Computed values

DFT-r2SCAN run on Cr-doped Rh Σ5 (310)[001] symmetric tilt grain boundary (fcc), solute on the Rh site 2.9 Å away from the interface plane, boundary area of 0.91 nm² per solute atom (remark: this method missed its lab check) finished: energy change on moving the solute from a substitutional site in bulk Rh to the segregation site = 0.05 eV
RPBE run on Zr segregant at the Ta-terminated Rh(111)/WC-type TaN(0001) coincidence interface, A = 1.00 nm² per solute, coincidence lattice of 16:13 surface meshes, azimuthal rotation 13.9°, TaN strained by 1.5% and 1.5% (remark: not checked against measurements; an idealized interface, with no sites tried inside the TaN) finished: energy change on moving the solute from a substitutional site in bulk Rh to the most stable segregation site = 0.03 eV